crystal  symmetry  system  functional  calculated lowest direct band-gap energy E_dir [eV]
Se₃As₂S₁₁  P-1  uniaxial [001] strain of +1.6%  HSE06@PBE  1.601